DFT results

At the rev-vdW-DF2 level, CH3CHI adsorbed on the Ru(0001) surface precovered with 4.9 × 10^14 I atoms/cm² (1.02 nm² cell) shows a closest C(ads)–Ru(surf) contact of 2.11 Å, a closest I(ads)–Ru(surf) contact of 2.70 Å, a r(C–H) within the adsorbate of 1.10 Å, an intramolecular C–C bond length of the adsorbed species of 1.51 Å and a r(C–I) within the adsorbate of 2.30 Å.
At the rev-vdW-DF2 level, CH2CCHC/RuAl(110) with mixed Al/Ru termination shows a closest C(ads)–Ru(surf) contact of 2.02 Å, a closest C(ads)–Al(surf) contact of 2.09 Å, a d_max(C-C) within the adsorbate of 1.43 Å and a longest C-H bond length in the adsorbate of 1.10 Å.